First-principles data

In₃Ga₃S₃Te₂Se, two-dimensional crystal by LDA (remark: doubtful) -> ionization potential 5.61 eV